DFT-HSE06 run on one added water molecule (whole or as two hydroxyls) in amorphous In-Ga oxide (In:Ga = 1:2), at a site beside a void where it rests at charge 0 as two hydroxyls, with O bonded to Ga at 1.86 Å, Ga at 2.09 Å, and O bonded to Ga at 1.89 Å, Ga at 2.07 Å, Fermi level at the conduction band minimum, against water vapour (remark: a learned potential made the glass; not checked against measurements, and a related check on crystals missed; without dispersion; one site in one model) finished: E_f (q = 0) = -0.91 eV
RPBE//rev-vdW-DF2 run on Ru(CH2CHCHCH2) adsorbed on Ru(10-15) (remark: the same calculation in rev-vdW-DF2 missed its lab check) finished: formation energy with Ru(s), CH4(g) and H2(g) as reference states = 3.61 eV
optB88-vdW//rev-vdW-DF2 run on RhF adsorbed on Rh(111) precovered with 23.8 B per nm², 1.01 nm² cell (remark: the same calculation in rev-vdW-DF2 missed its lab check on clean surfaces; the surface itself rearranges; a bond is so stretched that an adsorbate may be little more than its pieces; the layer rearranges into a lower form than its reference; the layer has a lower arrangement that the search missed) finished: formation energy with Rh(s), HF(g) and H2(g) as reference states = -1.00 eV, change in adsorbate binding energy from the clean surface (positive = weakened, negative = strengthened) = -1.92 eV
DD-PBE0 run on low-density a-InGaZnO4 (5.24 g/cm³) with interstitial O, at a site where it rests at charge 0 as a peroxide ion, with O bonded to In at 2.14 Å, In at 2.15 Å, and O bonded to Zn at 2.04 Å, In at 2.28 Å, Fermi level at the conduction band minimum, against ½O2 (remark: a learned potential made the glass; not checked against measurements, and a related check on crystals missed; one site in one model; includes a lasting rearrangement of the glass) finished: E_f (q = -2) = -2.50 eV
HSE06 (relaxed in HSE06) run on single N2 molecule in an interstitial position in amorphous In2O3, at a site beside a void where it rests at charge 0 as an N2 molecule, with N bonded to no metal, and N bonded to no metal, Fermi level at the conduction band minimum, against N2 gas (remark: a learned potential made the glass; not checked against measurements; without dispersion; one site in one model) finished: E_f (q = 0) = 1.42 eV
optB88-vdW//rev-vdW-DF2 run on Al(N(CH3)2)I adsorbed on Al-terminated Al3Ti(110) (remark: the same calculation in rev-vdW-DF2 missed its lab check) finished: formation energy referenced to solid Al and gas-phase CH4, NH3, HI and H2 = -1.61 eV
rev-vdW-DF2 run on adsorbed Al(CH3)2 on NiAl(110) (mixed Al/Ni termination, CH precoverage 6.4 nm⁻²), 0.94 nm² cell (remark: this method missed its lab check on clean surfaces; the layer has a lower arrangement that the search missed) finished: formation energy with Al(s), CH4(g) and H2(g) as reference states = -0.02 eV, change in adsorbate binding energy from the clean surface (positive = weakened, negative = strengthened) = -0.23 eV
optB88-vdW//rev-vdW-DF2 run on NH2(ads) on F-precovered Ir(111) with an F areal density of 9.7 × 10^14 cm⁻², 1.03 nm² cell (remark: the same calculation in rev-vdW-DF2 missed its lab check on clean surfaces) finished: formation energy with NH3(g) and H2(g) as reference states = -1.05 eV, change in adsorbate binding energy from the clean surface (positive = weakened, negative = strengthened) = -0.58 eV
DD-PBE0 run on N occupying the oxygen site in amorphous 10:1:1 In-Ga-Zn oxide, at an O site originally bonded to In at 2.09 Å, In at 2.15 Å, In at 2.26 Å, In at 2.42 Å, Fermi level at the conduction band minimum, against ½N2 and ½O2 (remark: a learned potential made the glass; not checked against measurements, and a related check on crystals missed; one site in one model; includes a lasting rearrangement of the glass) finished: E_f (q = +1) = 5.11 eV
HISS run on peroxide center from intrinsic hole trapping (q = +2) in amorphous indium-gallium-zinc oxide with a metal atom ratio of 5:1:6, on atoms within a few Å of an O site at the top of the valence band, originally bonded to Zn at 1.87 Å, Zn at 1.87 Å, Zn at 1.93 Å, Fermi level at the conduction band minimum, against the perfect film (remark: a learned potential made the glass; not checked against measurements, and a related check on crystals missed; one site in one model) finished: E_f (q = +2) = 3.66 eV
DFT-HSE06 run on an N vacancy near the interface of Si3N4 on Si(111), 3.6 Å into the amorphous Si3N4 from interface 2, at a site bonded to 3 Si, Fermi level at the VBM of Si, against N2 molecules (remark: one site in one model; not checked against measurements) finished: E_f (q = +3) = 1.58 eV
PBEsol on r2SCAN geometries run on cubic W (Im-3m), neutral vacancy (remark: not checked against measurements) finished: defect formation energy = 3.41 eV